* sudovikovite (platinum diselenide): vdW-DF3-opt2 (remark: doubtful: the average over energy may be far from the value at the Fermi level itself, and can even change the other way) average DOS within approximately ±0.4 eV of the Fermi level 0.266 states/eV per atom
* AsB3N2 (space group P3m1), neutral antisite B on the As sublattice (BAs) (site 2 of 2), simulation box of 48 atoms: AM05 average DOS within approximately ±0.4 eV of the Fermi level 0.059 states/eV per atom
* MAX-phase GaNTi2, Ge at the Ga position (GeGa), substituted fraction x = 1/8: r2SCAN average DOS within approximately ±0.4 eV of the Fermi level 0.419 states/eV per atom
* AgCa2 (space group Pnma), neutral Ca self-interstitial (Ca_i), simulation box of 24 atoms: HSE06 average DOS within approximately ±0.4 eV of the Fermi level 0.662 states/eV per atom
* Ba3In5 (space group P63/mmc): r2SCAN+SOC average DOS within approximately ±0.4 eV of the Fermi level 0.481 states/eV per atom
* Au3Ba2PdZn4 (space group P-4m2), Hg at the Au position (HgAu) (4-fold site), substituted fraction x = 1/12: PBEsol average DOS within approximately ±0.4 eV of the Fermi level 0.483 states/eV per atom
* Bi2In2Sn (space group C2/m), Mg at the In position (MgIn) (2-fold site), substituted fraction x = 1/12: HSE06 (remark: doubtful) average DOS within approximately ±0.4 eV of the Fermi level 0.407 states/eV per atom
* InTi2 (space group P63/mmc): BEEF-vdW average DOS within approximately ±0.4 eV of the Fermi level 1.284 states/eV per atom
* MoO8W2 (space group Amm2): PBEsol average DOS within approximately ±0.4 eV of the Fermi level 0.303 states/eV per atom
* AsSc5Te5 (space group C2/m), neutral Te-site vacancy (VTe) (site 3 of 3), simulation box of 33 atoms: PBEsol average DOS within approximately ±0.4 eV of the Fermi level 0.464 states/eV per atom
* ordered Ba0.5Sr1.5Cu (space group C2/m), Zn at the Cu position (ZnCu) (site 2 of 2), substituted fraction x = 1/12: PBEsol average DOS within approximately ±0.4 eV of the Fermi level 0.904 states/eV per atom
* CuHfPd (space group P4/nmm), Ni at the Pd position (NiPd), substituted fraction x = 1/8: GAM average DOS within approximately ±0.4 eV of the Fermi level 0.439 states/eV per atom
* A15 CoV3, Pd at the Co position (Pd_Co), substituted fraction x = 1/8: WC (remark: doubtful: the average over energy may be far from the value at the Fermi level itself, and can even change the other way) average DOS within approximately ±0.4 eV of the Fermi level 1.113 states/eV per atom
* HgPb3Sn2Te6 (space group P-1): PBEsol average DOS within approximately ±0.4 eV of the Fermi level 0.300 states/eV per atom
* NbSeSi (space group P4/nmm), Ga at the Si position (GaSi), substituted fraction x = 1/8: r2SCAN+D3(BJ) average DOS within approximately ±0.4 eV of the Fermi level 0.387 states/eV per atom
* Al5As3InP3 (space group P3m1): optB86b-vdW average DOS within approximately ±0.4 eV of the Fermi level 0.255 states/eV per atom
* Mo2Se6Sn (space group Cm), neutral antisite Sn on the Mo sublattice (SnMo) (site 2 of 2), simulation box of 27 atoms: BEEF-vdW (remark: doubtful: the cells may differ in a second way, such as a distortion that only some of them made, so their differences needn't come from the stated change) average DOS within approximately ±0.4 eV of the Fermi level 0.303 states/eV per atom
* B4Co3Fe (space group Pm), Cu at the Co position (CuCo) (site 3 of 3), 8.33% Cu doping: r2SCAN average DOS within approximately ±0.4 eV of the Fermi level 0.369 states/eV per atom, spin polarization near the Fermi level -15.34 %, total spin moment m_s of the cell 3.625 Bohr magnetons, maximum local spin moment 1.668 Bohr magnetons
* SrPdMnGe2 (space group I-4m2), neutral Mn-on-Pd antisite, 25-atom cell: PBEsol (remark: doubtful) average DOS within approximately ±0.4 eV of the Fermi level 0.561 states/eV per atom, maximum local spin moment 3.157 Bohr magnetons
* TaMoS2Te2 (space group P3m1), Se substituting for S (site 2 of 4), 1 in 12: r2SCAN+rVV10 average DOS within approximately ±0.4 eV of the Fermi level 0.397 states/eV per atom, spin polarization near the Fermi level -10.92 %, total spin moment m_s of the cell 4.278 Bohr magnetons, maximum local spin moment 0.344 Bohr magnetons
* Al6Co5Cu (space group Cmmm): PBEsol average DOS within approximately ±0.4 eV of the Fermi level 0.545 states/eV per atom, spin polarization near the Fermi level 6.17 %, maximum local spin moment 0.221 Bohr magnetons
* NbPt7 (space group C2/m), neutral Nb-on-Pt antisite (next to 3 Nb and 9 Pt), 32-atom cell: r2SCAN+D3(BJ)-ATM average DOS within approximately ±0.4 eV of the Fermi level 0.679 states/eV per atom
* Ag8As (space group I4/mmm): WC average DOS within approximately ±0.4 eV of the Fermi level 0.302 states/eV per atom
* Ba2CaYTe4 (space group P2/m): PBEsol average DOS within approximately ±0.4 eV of the Fermi level 0.304 states/eV per atom
* InPd4Sc2Zn (space group R-3m): PBEsol average DOS within approximately ±0.4 eV of the Fermi level 0.540 states/eV per atom
* CuMoRh2 (space group I4/mmm): HSE03 average DOS within approximately ±0.4 eV of the Fermi level 0.434 states/eV per atom, modulus of rigidity (Hill average) 110.3 GPa, polycrystalline Young's modulus (Hill) 290.8 GPa, Poisson's ratio (Hill) 0.318, longitudinal sound velocity v_l (polycrystalline) 6.059 km s⁻¹, transverse elastic wave velocity in the polycrystal 3.133 km s⁻¹
* NbS3Se5W3 (space group Pm), neutral S-site vacancy (VS) (site 2 of 3), simulation box of 24 atoms: r2SCAN+rVV10 average DOS within approximately ±0.4 eV of the Fermi level 0.297 states/eV per atom
* CaMg4Rh (space group Pmma): PBEsol average DOS within approximately ±0.4 eV of the Fermi level 0.536 states/eV per atom
* Al4Mn5Ta (space group P4/mmm), Cu at the Mn position (CuMn) (site 2 of 3), substituted fraction x = 1/20: PBEsol average DOS within approximately ±0.4 eV of the Fermi level 0.848 states/eV per atom, spin polarization near the Fermi level -59.40 %, total spin moment m_s of the cell 27.08 Bohr magnetons, maximum local spin moment 2.221 Bohr magnetons
* C3Ge7Si4 (space group R3m): HSE06 average DOS within approximately ±0.4 eV of the Fermi level 0.043 states/eV per atom
* pyrolusite (manganese dioxide), neutral O self-interstitial (O_i), simulation box of 24 atoms: r2SCAN+rVV10 average DOS within approximately ±0.4 eV of the Fermi level 0.088 states/eV per atom, total spin moment m_s of the cell 0.000 Bohr magnetons, maximum local spin moment 2.369 Bohr magnetons
* CoMo6Ti (space group C2/m): HSE06 average DOS within approximately ±0.4 eV of the Fermi level 0.562 states/eV per atom, spin polarization near the Fermi level 12.11 %, maximum local spin moment 2.149 Bohr magnetons